Calculated properties

r2SCAN+U, with HSE06's ε∞ gives MgMo2O4 in Fd-3m, no. 227 a largest g_33 over all crystal orientations of 0.0 mV m/N, a max. k_t² of 0.0 %, a k²_max (thickness-shear mode) of 0.1 % and a highest thin-film figure of merit for energy harvesting (e31,f²/ε) of 0.1 GPa.

r2SCAN, with HSE06's ε∞ predicts that Gd5Y3O12 in C2, no. 5 has a largest g_33 over all crystal orientations of 1.5 mV m/N, a max. k_t² of 0.0 %, a k²_max (thickness-shear mode) of 0.0 % and a highest thin-film figure of merit for energy harvesting (e31,f²/ε) of 0.0 GPa.